First-principles data

[PBE0-D3(BJ)] gaseous AsCl2I: interatomic distance between the central arsenic atom and the chlorine atom of the ligand = 2.172 Å, interatomic distance between the central arsenic atom and the iodine atom of the ligand = 2.548 Å, IAO atomic charge at the As centre = 0.65 e, q_Bader(As), central atom = 1.13 e